Computed values

A carbon-for-oxygen substitution in α-Al₂O₃ (charge +1, spin 1/2, about C1 symmetry, nucleus: Al with 6 O at 1.83 to 1.97 Å, 2.92 Å from the atom with the most spin) was studied in HSE06 hybrid DFT (remark: this charge is never the stable one; the isotropic part lacks core polarization), where its isotropic ²⁷Al HFCC equals 15.7 MHz and its ²⁷Al dipolar hyperfine coupling b (A_∥ = a_iso + 2b) equals 1.55 MHz.
Al on Si's site next to interstitial H in α-quartz SiO2 (space group P3221) (charge +1, spin 1/2, about C1 symmetry, nucleus: Al with 4 O at 1.66 to 1.83 Å, part of the defect, 1.76 Å from the atom with the most spin) was studied in DD-PBE0 on HSE06 geometries (remark: HSE06, which gave the structure, may spread the hole too far; the isotropic part lacks core polarization), where its isotropic ²⁷Al HFCC equals -38.2 MHz and its ²⁷Al dipolar hyperfine coupling b (A_∥ = a_iso + 2b) equals 1.35 MHz.
A hydrogen interstitial defect neighboring an aluminum-for-silicon substitution in β-Si₃N₄ (charge -1, spin 1/2, about Cs symmetry, nucleus: Al with 4 N at 1.83 to 1.84 Å, part of the defect, 2.59 Å from the atom with the most spin) was studied in DD-PBE0 on HSE06 geometries (remark: this charge is never the stable one; the isotropic part lacks core polarization), where its isotropic ²⁷Al HFCC equals -1.15 MHz and its ²⁷Al dipolar hyperfine coupling b (A_∥ = a_iso + 2b) equals 0.55 MHz.
Within PBEsol on HSE06 geometries, a carbon-for-nitrogen substitution in wurtzite AlN (charge +2, spin 1/2, about Cs symmetry, nucleus: Al with 4 N at 1.86 to 2.01 Å, 3.02 Å from the atom with the most spin, mean of 2 alike) (remark: this charge is never the stable one; the ground state is unsure; the isotropic part lacks core polarization) is found to have an isotropic ²⁷Al HFCC of 24.4 MHz and a ²⁷Al dipolar hyperfine coupling b (A_∥ = a_iso + 2b) of 3.47 MHz.